Y2HfN3 [Immm] by r²SCAN => states at the Fermi level per eV per atom of its element (Y 4d) 0.26, states at the Fermi level per eV per atom of its element (Hf 5d) 0.31, states at the Fermi level per eV per atom of its element (N 2p) 0.063
Sc4CoNi2Pd [R-3m, no. 166] by r²SCAN => electrons per atom (filled shells, Sc 3d) 1.9, band centre from the Fermi level (filled shells, Sc 3d) -2.16 eV, electrons per atom (filled shells, Co 3d) 7.9, band centre from the Fermi level (filled shells, Co 3d) -2.09 eV, electrons per atom (filled shells, Ni 3d) 8.8, band centre from the Fermi level (filled shells, Ni 3d) -2.19 eV
SrNb2O4 [Pbcm, no. 57] by r²SCAN => bulk over shear modulus 2.00, longitudinal sound speed 6.69 km/s, transverse sound speed 3.67 km/s, mean sound speed 4.09 km/s, Debye temperature 513 K, minimum lattice thermal conductivity 1.4 W/(m K)
Li3Ni2RuO6 [C2/m, no. 12] by r²SCAN+U => field gradient Vzz (Ni) 0.59 ×10²¹ V/m², field gradient's asymmetry (Ni) 0.49, quadrupole coupling size (Ni) 2.31 MHz, highest NQR line (Ni) 1.20 MHz, field gradient Vzz (Ru) -1.53 ×10²¹ V/m², field gradient's asymmetry (Ru) 0.62
ThZr2Sn [Cmcm, no. 63] by r²SCAN => resistivity times mean free path along worst axis 50.2 ×10⁻¹⁶ Ω m²
CsCm2Br6 [P-31m] by r²SCAN+rVV10 => electron density of states mass 15 m_e, effective density of conduction states at 300 K 1.4e+21 per cm³, distance to the next conduction band of its spin 0.05 eV, hole density of states mass 21 m_e, effective density of valence states at 300 K 2.3e+21 per cm³
HoAg2In [Fm-3m] by r²SCAN => formation energy -0.42 eV per atom
Zr3Co8Al [R3m] by r²SCAN => formation energy -0.25 eV per atom
Li3Cd2RhO6 [C2/m, no. 12] by HSE => calculated band gap 0.61 eV
In4CrBr7 [C2/m, no. 12] by r²SCAN+U+rVV10 => volume 30.0 Å³ per atom
Ru2HfSb [P4/mmm, no. 123] by r²SCAN => interband ε2 (3 eV) 22, interband ε2 (5 eV) 18
DyCoSi2 [Cmcm] by r²SCAN (remark: metallic, and in good metals electrons carry most of the heat) => bulk over shear modulus 2.04, longitudinal sound speed 5.57 km/s, transverse sound speed 3.03 km/s, mean sound speed 3.38 km/s, Debye temperature 400 K, minimum lattice thermal conductivity 1.0 W/(m K)
Zr2Ga [P-62m, no. 189] by r²SCAN => mean Bader basin volume (Zr) 18.6 Å³, mean Bader basin volume (Ga) 24.9 Å³
LaRuGa5 [P4/mmm, no. 123] by r²SCAN => resistivity times mean free path along worst axis 21.1 ×10⁻¹⁶ Ω m²
Hf2GaAl6 [C2/m, no. 12] by r²SCAN => reflectance (450 nm) 62 %, reflectance (550 nm) 62 %, reflectance (633 nm) 61 %, reflectance (650 nm) 61 %
La2Ir2Sn [C2/c, no. 15] by r²SCAN => electrons per atom (filled shells, La 5d) 2.1, band centre from the Fermi level (filled shells, La 5d) -2.71 eV, electrons per atom (filled shells, La 4f) 0.2, band centre from the Fermi level (filled shells, La 4f) -2.04 eV, electrons per atom (filled shells, Ir 5d) 8.0, band centre from the Fermi level (filled shells, Ir 5d) -2.66 eV